DFT results

* initially bare Cu2O(111), after adsorbing 9.7 HBr per nm², 1.24 nm² cell: RPBE//r2SCAN+rVV10 (remark: a rebuilt layer, which a real surface needn't reach) shift of the vacuum level from the unmodified surface (against the potential deep in the slab) 0.25 eV
* GaN(10-10), with one NH2 on each top Ga and one H on each top N, after adsorbing 2.0 HF per nm², 0.99 nm² cell: RPBE//r2SCAN+rVV10 shift of the vacuum level from the unmodified surface (against the potential deep in the slab) 0.24 eV
* MoS₂ monolayer with an Cl adatom density of 8.6 nm⁻², 1.40 nm² cell: r2SCAN+rVV10 (remark: a rebuilt layer, which a real surface needn't reach; its electronic state is in doubt) shift of the vacuum level from the unmodified surface (against the potential deep in the slab) 0.50 eV
* α-quartz SiO₂(0001) slab with 9.7 F per nm² and 2.8 adsorbed HF per nm², 1.44 nm² cell: RPBE//r2SCAN+rVV10 (remark: a rebuilt layer, which a real surface needn't reach) shift of the vacuum level from the unmodified surface (against the potential deep in the slab) 0.01 eV
* diamond(111), with one H on each top C atom, after adsorbing 1.1 HCl per nm², 0.88 nm² cell: rev-vdW-DF2//r2SCAN+rVV10 (remark: a rebuilt layer, which a real surface needn't reach; r2SCAN+rVV10 missed its lab check on level shifts) shift of the vacuum level from the unmodified surface (against the potential deep in the slab) 0.33 eV
* SrO-terminated tetragonal SrTiO₃(001), initially clean, with 2.5 HF nm⁻² adsorbed, 1.21 nm² cell: rev-vdW-DF2//r2SCAN+rVV10 shift of the vacuum level from the unmodified surface (against the potential deep in the slab) 1.53 eV
* 4H-SiC(0001), with one H on each top Si atom, after replacing 6.1 H per nm² by I, 0.98 nm² cell: rev-vdW-DF2//r2SCAN+rVV10 (remark: on the hexagonally stacked one of this polytype's two terraces; r2SCAN+rVV10 missed its lab check on level shifts) shift of the vacuum level from the unmodified surface (against the potential deep in the slab) 0.20 eV
* Si(110), with one H on each top Si atom, after adsorbing 3.2 HCl per nm², 1.25 nm² cell: RPBE//r2SCAN+rVV10 (remark: a rebuilt layer, which a real surface needn't reach; r2SCAN+rVV10 missed its lab check on level shifts) shift of the vacuum level from the unmodified surface (against the potential deep in the slab) 0.55 eV
* initially clean monoclinic WO₃(001) with 0.9 O atoms per nm² replaced by S, 1.08 nm² cell: r2SCAN+rVV10 shift of the vacuum level from the unmodified surface (against the potential deep in the slab) -0.23 eV
* H-passivated Ge(111), one H per top Ge, with 2.4 nm⁻² O added by adsorption, 1.25 nm² cell: rev-vdW-DF2//r2SCAN+rVV10 (remark: r2SCAN+rVV10 missed its lab check on level shifts) shift of the vacuum level from the unmodified surface (against the potential deep in the slab) 0.19 eV
* a rearranged form of bare β-Si3N4(0001), after adsorbing 6.0 HF per nm², 1.50 nm² cell: rev-vdW-DF2//r2SCAN+rVV10 (remark: a rebuilt layer, which a real surface needn't reach) shift of the vacuum level from the unmodified surface (against the potential deep in the slab) -0.34 eV
* clean rutile SnO₂(110) surface with 6.2 H nm⁻² adsorbed, 1.29 nm² cell: r2SCAN+rVV10 (remark: a rebuilt layer, which a real surface needn't reach; electrons probably enter the slab's conduction band, so it's sensitive to the cell and method; sensitive to the slab's thickness) shift of the vacuum level from the unmodified surface (against the potential deep in the slab) -2.13 eV
* initially bare bixbyite Y₂O₃(111) carrying 3.1 substitutional S per nm² on O sites, 1.94 nm² cell: r2SCAN+rVV10 shift of the vacuum level from the unmodified surface (against the potential deep in the slab) 1.84 eV
* initially bare monoclinic ZrO₂ (1̄11) surface at a HCl coverage of 3.0 nm⁻², 1.33 nm² cell: rev-vdW-DF2//r2SCAN+rVV10 (remark: a rebuilt layer, which a real surface needn't reach) shift of the vacuum level from the unmodified surface (against the potential deep in the slab) 0.32 eV
* HCl/a-InGaZnO₄ (coverage 7.7 nm⁻², clean starting surface), 1.16 nm² cell: rev-vdW-DF2//r2SCAN+rVV10 (remark: a rebuilt layer, which a real surface needn't reach; one patch of a glass that a learned potential made) shift of the vacuum level from the unmodified surface (against the potential deep in the slab) 0.39 eV
* (001)-oriented anatase-phase TiO₂ with HCl adsorbed on its previously bare surface at an areal density of 10.9 nm⁻², 1.28 nm² cell: rev-vdW-DF2//r2SCAN+rVV10 (remark: a rebuilt layer, which a real surface needn't reach; the starting surface has a lower form) shift of the vacuum level from the unmodified surface (against the potential deep in the slab) 1.14 eV